Simulation summary

## Y6Rh4Zn5Au [Amm2]
r2SCAN results
mean distance from Zn to its 10 nearest neighbours: 2.994 Å